First-principles data

tetragonal ZnCuS2 (space group P-4m2) by PET-OMAD-S (machine-learned potential) (remark: doubtful: the cell and its end members may not have kept one structure) -> alloy formation enthalpy from the F-43m parent compounds ZnS and CuS 61.73 meV per atom